Computed values

ferroelectric orthorhombic hafnium(IV) oxide, Y_Hf-F_O complex, charge -1, spin 1/2, on the O site with 3 Hf at a mean 2.10 Å, about C1 symmetry, nucleus: Hf with 6 O at 2.07 to 2.40 Å and 1 F at 2.16 Å, with the most spin by DD-PBE0 on HSE06 geometries (remark: hardly checked against measurements for such a metal; this charge is never the stable one; the electron may be partly the host's own; the orbital term is left out, and may be large; the isotropic part lacks core polarization) → isotropic ¹⁷⁷Hf hyperfine coupling a 0.94 MHz, axial ¹⁷⁷Hf hyperfine coupling b (A∥ = a + 2b) 7.27 MHz